Calculations on monoclinic Au5Ni3Co2Fe2 [Cm] with HSE (remark: doubtful: it includes the strain energy of another functional's geometry) yield an E_mix (ref. FeCoNi4 and FeCoAu4, both Amm2) of 23.51 meV per atom.